DFT results

| Formula | Case | Functional | Remark | Distance from the attacked Hf to the leaving N [Å] | Distance from the attacked Hf to the molecule's O [Å] | Distance from the molecule's O to the transferred H [Å] | Distance from the leaving N to the transferred H [Å] |
|---|---|---|---|---|---|---|---|
| amorphous Hf2Si2O5N2 | reaction Hf-N + H2O → Hf-OH + H-N of one molecule with one Hf-N bond, at one 2.12 Å bond picked as typical, with the attacked Hf bonded to 3 O and 2 N, and the leaving N to 1 Si and 2 Hf at angles of 99° and 135° to the bond, with the molecule beside it, before it reacts | r2SCAN+rVV10 | a learned potential made the glass | 2.20 | 2.23 | 0.97 | 2.89 |